Crystal, Space group, Functional, Result
InAlS3, P61, HSE06 hybrid DFT, calculated least direct gap 3.57 eV
SrAgTeF, P4/nmm, r2SCAN+rVV10, volume 22.3 Å³/atom